Computed values

With r2SCAN+rVV10, we obtain for the reaction Si-CH3 + HCl → Si-Cl + CH4 of one molecule with one Si-CH3 bond in porous organosilicate glass (SiCOH) with two methyl groups to three Si (modelled as Si27C18O45H54) (at one 1.83 Å bond picked as typical, with the attacked Si bonded to 3 O and 1 C, and the leaving C to 3 H and 1 Si at angles of 110°, 111° and 111° to the bond, with the molecule beside it, before it reacts) (remark: the glass is a bond-switching model) a d(Si–C) between the attacked and leaving atoms of 1.83 Å, a r(Si_attacked–Cl_molecule) of 6.19 Å, a distance between the attacking molecule's chlorine and the transferring hydrogen of 1.30 Å and a distance between the leaving C and the transferred H of 4.06 Å.